Calculated properties

a-InGaZnO (In:Ga:Zn = 1:3:6), Ga atom (bonded to 4 O at 1.79 to 1.91 Å), pristine, quenched model 3
functional: r2SCAN with semicore states
remark: such values missed their lab check; a learned potential made the glass
⁷¹Ga NMR quadrupolar coupling parameter C_Q: -19.9 MHz

amorphous In-Ga-Zn oxide (In:Ga:Zn = 4:2:3), Ga atom (bonded to 4 O at 1.82 to 1.88 Å), defect-free, quenched sample 2
functional: HSE06 on r2SCAN geometries
remark: such values missed their lab check; a learned potential made the glass
⁷¹Ga NMR quadrupolar coupling parameter C_Q: 22.1 MHz